Compound & Method & Remark & Length of the longest Si-H bond within the adsorbed species [Å] \\
\hline
adsorbed SiH$_2$OCH(CH$_3$)$_2$ on Si/Ti-terminated Ti$_5$Si$_3$(0001) & rev-vdW-DF2 & the program warned about an electronic state & 1.57 \\